| formula | space group | system | method | remark | magnetic moment [Bohr magnetons per atom] |
|---|---|---|---|---|---|
| Mn5Ga2Al | I4/mmm | - | HSE06 hybrid DFT | not the ground state | 2.05 |
| FePt5 | Cmmm, orthorhombic | opposite spins on successive (110) layers | DFT (PBEsol) | - | 0.00 |
| YFeZn5 | P4/mmm, tetragonal | - | r2SCAN meta-GGA | not the ground state | 0.00 |
| uranium dibismuthide | P4/nmm, tetragonal | - | PBEsol+SOC | not the ground state | 0.52 |
| Co6CuAg | Pmm2, orthorhombic | - | HSE06 hybrid DFT | doubtful: the cells may be in different spin or electronic states, so their differences needn't come from the stated change | 1.50 |
| MgMnRu2 | R-3m, rhombohedral | - | BEEF-vdW | - | 0.00 |
| LuFeNS | P4/mmm, tetragonal | - | OFR2 | not the ground state | 0.81 |
| Cu2CoSn | R3m, rhombohedral | at p = 2.5 GPa | DFT (PBEsol) | - | 0.27 |
| MnCo2Ga3 | P4/mmm, tetragonal | - | DFT (PBEsol) | - | 0.39 |
| Mn3Fe7Pt2Pd2 | P4mm, tetragonal | - | DFT (PBEsol) | not the ground state; doubtful: the cells may be in different spin or electronic states, so their differences needn't come from the stated change | 1.72 |
| Ba3NiO4 | R-3c, rhombohedral | -0.5% (0001) biaxial strain | HLE16 | - | 0.25 |
| Ru2FeAl | Fm-3m, cubic | parallel (FM) spin order | DFT (PBEsol) | - | 0.77 |